Q: What does PBEsol ΔSCF on HSE06 geometries give for a Si atom (bonded to 3 O at 1.62 to 1.64 Å and 1 Si at 2.43 Å; 5.8 Å from the defect's centre; 1.4 Å into the amorphous SiO2 from the interface) at a regular Si-Si bond with added H (charge +1; 1.1 Å into the Si from the interface) in a stack of SiO₂ on (001) silicon (model 3) (remark: atoms' shifts narrowly missed their lab check; one small model of the interface; the named bond stays whole, and another breaks; the frozen core made Si's shifts 12% too large in test molecules)?
A: The Si 2p core-level shift relative to the same atom in the defect-free structure is 0.16 eV, the Si 2p binding-energy shift excluding final-state screening, vs. the same atom with no defect is 0.21 eV and the final-state contribution to the Si 2p core-level shift relative to the same atom without the defect is -0.05 eV.

Task: estimate the r²SCAN ΔSCF result for Agᵢ in silicon-I (charge +1, atom: Si with 4 Si at 2.33 to 2.44 Å and 1 Ag at 2.50 Å, 2.5 Å from the defect) (remark: such values missed their lab check; one k-point can split like atoms by about 0.3 eV; the frozen core may make Si's shifts 10 to 20% too large).
Answer: Si 2p binding energy shift with respect to the pristine bulk 0.55 eV, initial-state component of the silicon 2p XPS chemical shift, referenced to the defect-free host 0.63 eV and screening contribution to the Si 2p binding-energy shift with respect to the pristine crystal -0.08 eV